Within LDA, ordered NiSi0.25Ge0.75 (space group Pm, No. 6) ((100) plane strained biaxially by -2.4%) is found to have an average DOS within approximately ±0.2 eV of the Fermi level of 0.279 states/eV per atom, an E(ε) − E(0) of 8.393 meV atom⁻¹ and an average in-plane stress (σ_xx + σ_yy)/2 (tensile > 0) of -4.914 GPa. Within LDA, TaW7 (space group P2/m, No. 10) (uniaxial strain ∥ [001]: -0.75%) is found to have an average DOS within approximately ±0.2 eV of the Fermi level of 0.410 states/eV per atom. Ge2SbInO5 (space group P3m1, No. 156) was studied in rev-vdW-DF2, where its average DOS within approximately ±0.2 eV of the Fermi level equals 0.322 states/eV per atom. Within PBE, ordered NbAs0.25P0.75 (space group Cm, No. 8) ((100) plane strained biaxially by -0.8%) (remark: doubtful) is found to have an average DOS within approximately ±0.2 eV of the Fermi level of 0.161 states/eV per atom.